Simulation summary

| Compound | Case | Method | Remark | Result |
|---|---|---|---|---|
| gas-phase reaction SiF3Cl → SiF2Cl + F | - | CCSD(T)//PBE0-D3(BJ) | - | bond dissociation enthalpy at 298 K 675.1 kJ mol⁻¹ |
| gas-phase reaction Sn(NiPr2)4 → Sn(NiPr2)3 + NiPr2 | - | r2SCAN-D4//PBE0-D3(BJ) | not checked against measurements | bond dissociation enthalpy at 298 K 150.4 kJ mol⁻¹ |
| gas-phase reaction SiH2(NMe2)2 → SiH2(NMe2) + NMe2 | - | ωB97M(2)//PBE0-D3(BJ) | not checked against measurements | bond dissociation enthalpy at 298 K 394.8 kJ mol⁻¹ |
| gas-phase reaction Ag(iPr-amd) → Ag + iPr-amd | iPr-amd: N,N'-diisopropylacetamidinato | PBE0-D3(BJ) | not checked against measurements | bond dissociation enthalpy at 298 K 183.1 kJ mol⁻¹; molar reaction entropy Δ_rS_m at 298 K and 1 bar 133 J/(mol K) |
| gas-phase reaction GeCl2(SMe2) → GeCl2 + Me2S | - | ωB97M-V//PBE0-D3(BJ) | not checked against measurements | bond dissociation enthalpy at 298 K 75.3 kJ mol⁻¹; ΔrG (298 K, 1 bar) 30 kJ mol⁻¹; ΔrG (500 K, 1 bar) -2 kJ mol⁻¹; ΔrG (700 K, 1 bar) -33 kJ mol⁻¹ |
| gas-phase reaction Ge(tBu)Cl3 → GeCl3 + tBu | - | ωB97M-V//PBE0-D3(BJ) | - | bond dissociation enthalpy at 298 K 303.9 kJ mol⁻¹; ΔrG (298 K, 1 bar) 241 kJ mol⁻¹; ΔrG (500 K, 1 bar) 198 kJ mol⁻¹; ΔrG (700 K, 1 bar) 156 kJ mol⁻¹ |
| the gas-phase reaction ReI → Re + I | - | ωB97M-V//PBE0-D3(BJ) | a ground state's spin is unsure | bond dissociation enthalpy at 298 K 164.4 kJ mol⁻¹; ΔrG (298 K, 1 bar) 140 kJ mol⁻¹; ΔrG (500 K, 1 bar) 123 kJ mol⁻¹; ΔrG (700 K, 1 bar) 106 kJ mol⁻¹ |
| the gas-phase reaction AuCl(N2) → AuCl + N2 | - | ωB97M(2)//PBE0-D3(BJ) | this method missed its lab check | bond dissociation enthalpy at 298 K 110.5 kJ mol⁻¹ |
| gas-phase reaction TaCl3(OH)2 → TaCl3(OH) + OH | - | r2SCAN-D4//PBE0-D3(BJ) | not checked against measurements | bond dissociation enthalpy at 298 K 437.9 kJ mol⁻¹ |
| gas-phase reaction AsMe2(CF3) → AsMe2 + CF3 | - | ωB97M-V//PBE0-D3(BJ) | - | bond dissociation enthalpy at 298 K 286.3 kJ mol⁻¹; ΔrG (298 K, 1 bar) 232 kJ mol⁻¹; ΔrG (500 K, 1 bar) 195 kJ mol⁻¹; ΔrG (700 K, 1 bar) 159 kJ mol⁻¹ |
| gas-phase reaction GeMe2F2 → GeMe2F + F | - | PBE0-D3(BJ) | - | bond dissociation enthalpy at 298 K 541.8 kJ mol⁻¹; molar reaction entropy Δ_rS_m at 298 K and 1 bar 148 J/(mol K) |
| gas-phase reaction VOCl3 → VCl3 + O | - | r2SCAN-D4//PBE0-D3(BJ) | not checked against measurements | bond dissociation enthalpy at 298 K 593.4 kJ mol⁻¹ |
| gas-phase reaction Ni(CO)3(NMe3) → Ni(CO)3 + NMe3 | - | CCSD(T)//PBE0-D3(BJ) | the program warned about an electronic state | bond dissociation enthalpy at 298 K 96.0 kJ mol⁻¹ |
| gas-phase reaction SiCl4(NMe3) → SiCl4 + NMe3 | - | ωB97M-V//PBE0-D3(BJ) | not checked against measurements; a ligand is only loosely held | bond dissociation enthalpy at 298 K 20.1 kJ mol⁻¹; ΔrG (298 K, 1 bar) -23 kJ mol⁻¹; ΔrG (500 K, 1 bar) -55 kJ mol⁻¹; ΔrG (700 K, 1 bar) -87 kJ mol⁻¹ |
| gas-phase reaction SiF3(OCH2CF3) → SiF3 + OCH2CF3 | - | CCSD(T)//PBE0-D3(BJ) | not checked against measurements | bond dissociation enthalpy at 298 K 531.2 kJ mol⁻¹ |
| the gas-phase reaction BH2(OtBu) → BH(OtBu) + H | - | ωB97M(2)//PBE0-D3(BJ) | not checked against measurements | bond dissociation enthalpy at 298 K 432.4 kJ mol⁻¹ |
| gas-phase reaction ZnH(OEt) → Zn(OEt) + H | - | ωB97M(2)//PBE0-D3(BJ) | - | bond dissociation enthalpy at 298 K 341.0 kJ mol⁻¹ |
| gas-phase reaction BMe2(SH) → BMe2 + SH | - | r2SCAN-D4//PBE0-D3(BJ) | not checked against measurements | bond dissociation enthalpy at 298 K 439.9 kJ mol⁻¹ |
| gas-phase reaction BMe3(NH2Me) → BMe3 + MeNH2 | - | ωB97M(2)//PBE0-D3(BJ) | this method missed its lab check | bond dissociation enthalpy at 298 K 77.6 kJ mol⁻¹ |
| gas-phase reaction Mg(dmp)2 → Mg(dmp) + dmp | dmp: 3-dimethylaminopropyl | CCSD(T)//PBE0-D3(BJ) | not checked against measurements | bond dissociation enthalpy at 298 K 329.7 kJ mol⁻¹ |
| gas-phase reaction Hf(GeH3)(NMe2)3 → Hf(NMe2)3 + GeH3 | - | ωB97M-V//PBE0-D3(BJ) | not checked against measurements | bond dissociation enthalpy at 298 K 302.2 kJ mol⁻¹; ΔrG (298 K, 1 bar) 253 kJ mol⁻¹; ΔrG (500 K, 1 bar) 217 kJ mol⁻¹; ΔrG (700 K, 1 bar) 183 kJ mol⁻¹ |
| the gas-phase reaction Hf(OH)4 → Hf(OH)3 + OH | - | CCSD(T)//PBE0-D3(BJ) | not checked against measurements | bond dissociation enthalpy at 298 K 543.1 kJ mol⁻¹ |
| the gas-phase reaction CoCl(CO)4 → CoCl(CO)3 + CO | - | ωB97M-V//PBE0-D3(BJ) | this method missed its lab check; unsure, as CCSD(T) disagrees; a ground state's spin is unsure | bond dissociation enthalpy at 298 K 1.1 kJ mol⁻¹; ΔrG (298 K, 1 bar) -52 kJ mol⁻¹; ΔrG (500 K, 1 bar) -88 kJ mol⁻¹; ΔrG (700 K, 1 bar) -124 kJ mol⁻¹ |
| gas-phase reaction ZrI4 → ZrI3 + I | - | ωB97M(2)//PBE0-D3(BJ) | not checked against measurements | bond dissociation enthalpy at 298 K 331.2 kJ mol⁻¹ |